Simulation summary

We ran LDA on Li2CaMgBr4Cl2 (P1, no. 1) and found that its ΔE_f is -2.0 eV per atom.

We ran optB88-vdW on V2Ir3Si (P4/mmm, no. 123) (remark: doubtful: it includes the strain energy of another functional's geometry) and found that its ΔE_f is -0.4 eV per atom.

We ran AM05 on TaSi2C3 (I-4m2, no. 119) and found that its ΔE_f is 0.1 eV per atom.

When KLaZr2O6 (P4/mmm, no. 123) is calculated with r2SCAN, the ΔE_f is -3.5 eV per atom.

We ran r2SCAN+rVV10 on WMn2Ga (Fm-3m, no. 225) and found that its ΔE_f is 0.0 eV per atom.

We ran PBEsol on KHIBr (P6_3mc, no. 186) and found that its ΔE_f is -1.0 eV per atom.

We ran PBEsol on Tl2Se3 (C2/c) and found that its ΔE_f is 0.0 eV per atom.

We ran HSE06 on CsRbK2BeAs2 (R3m, no. 160) and found that its ΔE_f is -0.5 eV per atom.

We ran rSCAN on Nb4AlGeC2 (P-6m2, no. 187) (remark: doubtful: it includes the strain energy of another functional's geometry) and found that its ΔE_f is -0.6 eV per atom.

We ran r2SCAN+D3(BJ)-ATM on KScO2 (P6_3/mmc, no. 194) and found that its ΔE_f is -3.1 eV per atom.

We ran PBEsol on Ba2OsH6 (Fm-3m) and found that its ΔE_f is -0.6 eV per atom.

When SrAl2S4 (I422, no. 97) is calculated with RPA@r2SCAN, the ΔE_f is -1.8 eV per atom.